- Mo2S2SeTe (space group P3m1), -3% biaxial strain in the (0001) plane, other dimensions held: LDA energy relative to the unstrained cell 29.33 meV/atom, mean in-plane stress, positive in tension -8.594 GPa
- zinc-blende ZnS, uniaxially strained by +1% along [110]: WC energy relative to the unstrained cell 0.568 meV/atom, uniaxial stress, positive in tension 0.951 GPa